cubic N4Si3, +1% biaxial strain in the (001) plane, other dimensions held
functional: GFN1-xTB (tight binding)
computed lowest direct band-gap energy E_dir: 4.382 eV
experiment: unstrained N4Si3 (c (cubic), Fd-3m): band gap = 4.8 eV

Ta3NbO10 [Pm], +1.5% uniaxial strain along [001]
functional: PBE
computed lowest direct band-gap energy E_dir: 2.622 eV